the reaction Rh(acac)(cod)* → Rh(cod)* + acac* on Rh(211) precovered with 5.6 Al per nm² (1.78 nm² cell, acac: acetylacetonate, cod: 1,5-cyclooctadiene) was studied in harmonic transition-state theory on rev-vdW-DF2 (remark: this method missed its lab check on clean surfaces' barriers; no saddle was found on the path; may be too fast, as any rise to the separated fragments isn't counted), where its log₁₀ of the surface reaction probability per collision from the gas phase at 300 °C equals 0.0.
the reaction Ir(C2H4)2(acac)* → Ir(C2H4)2* + acac* on Ir(211) precovered with 4.4 Al per nm² (1.82 nm² cell, acac: acetylacetonate) was studied in harmonic transition-state theory on r2SCAN+rVV10//rev-vdW-DF2 (remark: the same calculation in rev-vdW-DF2 missed its lab check on clean surfaces' barriers; the barrier may be far too high, as the path may not begin at the reactant's lowest pose; no saddle was found on the path; may be too fast, as any rise to the separated fragments isn't counted), where its log₁₀ of the surface reaction probability per collision from the gas phase at 300 °C equals 0.0.
the formation of N(CH3)2* and NH2* from (CH3)2NNH2* on molybdenum (110) precovered with C6H6 at an areal density of 1.7 × 10¹⁴ cm⁻² (simulation cell of 1.75 nm² in the surface plane) was studied in harmonic transition-state theory on optB88-vdW//rev-vdW-DF2 (remark: the same calculation in rev-vdW-DF2 missed its lab check on clean surfaces' barriers; any barrier to entering the layer is left out; may be too fast, as any rise to the separated fragments isn't counted), where its log10 of the reactive sticking coefficient at 300 °C, neglecting site blocking by the layer equals 0.0.
the reaction Ni(iPr-amd)2* → Ni(CH3CH(CH2)NC(CH3)NCH(CH3)CH3)(iPr-amd)* + H* on Al/Ni-terminated NiAl(110) precovered with 0.6 iPr-amd per nm² (1.64 nm² cell, iPr-amd: N,N'-diisopropylacetamidinate) was studied in harmonic transition-state theory on RPBE//rev-vdW-DF2 (remark: any barrier to entering the layer is left out; may be too fast, as any rise to the separated fragments isn't counted), where its log10 of the reactive sticking coefficient at 300 °C, neglecting site blocking by the layer equals -35.6.
the reaction Ru(PhEt)(chd)* → Ru(chd)* + PhEt* on Ru(10-15) precovered with 5.9 CO per nm² (1.69 nm² cell, PhEt: ethylbenzene, chd: 1,3-cyclohexadiene) was studied in harmonic transition-state theory on optB88-vdW//rev-vdW-DF2 (remark: the same calculation in rev-vdW-DF2 missed its lab check on clean surfaces' barriers; may be too fast, as any rise to the separated fragments isn't counted), where its log10 of the reactive sticking coefficient at 300 °C, neglecting site blocking by the layer equals 0.0.
Within harmonic transition-state theory on optB88-vdW//rev-vdW-DF2, the elementary step Al(CH3)2Cl* → Al(CH3)2* + Cl* on RhAl(110) (Al/Rh termination, Rh precoverage 15.8 nm⁻²) (simulation cell of 1.01 nm² in the surface plane) (remark: the same calculation in rev-vdW-DF2 missed its lab check on clean surfaces' barriers; may be too fast, as any rise to the separated fragments isn't counted) is found to have a log₁₀ of the surface reaction probability per collision from the gas phase at 300 °C of 0.0.